Calculated properties

According to r2SCAN+rVV10 with HSE06 band edges, a tetragonal Sn(100) contact on orthorhombic Ba2ZnAs2(110), coincidence cell 2 (remark: this method failed a lab check: a barrier's change between two metals on one substrate) has an electron barrier height of 0.723 eV and a hole barrier height of 0.394 eV.
At the r2SCAN+rVV10 with HSE06 band edges level, monolayer PdSe2 on TaC(100) (remark: the sheet didn't stay whole; this method failed a lab check: a barrier's change between two contacts, against spectra) shows an electron barrier height of 0.778 eV and a hole barrier height of 1.47 eV.
According to r2SCAN+rVV10 with HSE06 band edges, the interface between Sn(100) and AlF3(10−10) has an electron barrier height of 1.85 eV.
At the r2SCAN with HSE06 band edges level, Yb on ZnSe(110) (remark: this method failed a lab check: a barrier's change between two contacts on one III–V crystal; this method failed a lab check: a barrier's change between two nitrides or other such compounds on Si or Ge) shows an electron barrier height of 0.304 eV and a hole barrier height of 1.99 eV.
According to r2SCAN with hybrid band edges, a GaN channel with an Al0.6B0.4O0.91N0.39 dielectric (remark: a learned potential made the glass; this method failed a lab check: barrier for electrons) has an electron barrier height of 3.08 eV.
At the r2SCAN+rVV10 with HSE06 band edges level, P-6m2 NbN(10-10) on F-43m AlP(110) (remark: this method failed a lab check: a barrier's change between two metals on one substrate) shows an electron barrier height of 0.282 eV and a hole barrier height of 1.98 eV.
At the r2SCAN+rVV10 with HSE06 band edges level, the 1L-MoSe2/TiSe2 interface (remark: this method failed a lab check: a barrier's change between two contacts, against spectra) shows an electron barrier height of 1.53 eV and a hole barrier height of 0.276 eV.
At the r2SCAN+rVV10 with HSE06 band edges level, an orthorhombic CuTe(001) contact on 6H SiC(0001)B (remark: this method failed a lab check: a barrier's change between two metals on one substrate) shows an electron barrier height of 2.26 eV and a hole barrier height of 0.658 eV.